Computed values

PBEsol run on C at the Cu(111)/Mo(110) coincidence interface, one solute atom per 1.11 nm², matched at 10:8 surface cells, rotated by 5.3°, Mo strained by 0.3% and -1.7% (remark: not checked against measurements; an idealized interface, with no sites tried inside the Mo) finished: ΔE_seg for the lowest-energy segregation site, bulk Cu interstitial reference (negative = attractive) = -1.96 eV